β-dimagnesium silicide(111) surface by r2SCAN -> ionisation energy I at the semilocal level 3.24 eV, electron affinity χ from a semilocal functional 2.80 eV